DFT results

Within r2SCAN, C_i in bcc Mo at the asymmetric Σ75 GB (3 -4 0)/(2 -11 10), 52.2° (140 sites prescreened with a machine-learned potential, this one at rank 87 from the most stable, 0.67 solute atoms per square nanometre) is found to have a closest C-Mo approach of 1.98 Å, a q_Bader(C solute) of -1.55 e and a C solute Voronoi volume of 9.3 Å^3.